PET-OMat-S (machine-learned potential) gives ZrHfSi [I4/mmm, tetragonal] (using the ZrTiSi cell parameters) an elastic tensor component C44 of 72.38 GPa and a Voigt-Reuss-Hill Poisson ratio ν_VRH of 0.325.
SevenNet-l3i5 (machine-learned potential) gives Mg2Co2Ge [P4/mbm, tetragonal] an elastic tensor component C44 of 36.22 GPa, a Voigt-Reuss-Hill Poisson ratio ν_VRH of 0.368, a longitudinal sound speed in the polycrystalline material of 4.910 km s⁻¹, a polycrystalline transverse sound velocity of 2.246 km s⁻¹ and a Debye temperature Θ_D from the average sound velocity of 305.7 K.
DFT-r2SCAN gives USn [I41/amd, tetragonal] (remark: doubtful: the cell isn't fully relaxed) a mean atomic volume of 26.5 Å^3/atom.
DFT-HSE06 predicts that Sr2LuFeO6 [Fm-3m, cubic] ((001) biaxial strain, ε_∥ = +2%, ε_⊥ = 0) (remark: not the ground state) has a maximum local spin moment of 2.907 μB.